Formula; System; Method; Remark; Spin density integrated over the atom's Voronoi cell [electrons]
hexagonal lanthanum oxide; Si(La), charge 0, spin 1/2, about Cs symmetry, nucleus: La with 7 O at 2.33 to 2.84 Å, 3.8 Å from the atom with the most spin; PBEsol on HSE06 geometries; "this charge is never the stable one; probably depends on the cell's size"; 0.108
4H-silicon carbide; Pd(Si), 4H polytype, charge -1, spin 3/2, on the hexagonal site of Si, about C3v symmetry, nucleus: C with 4 Si at 1.87 to 1.89 Å, 4.77 Å from the atom with the most spin, mean of 6 alike; r2SCAN on HSE06 geometries; -; 0.031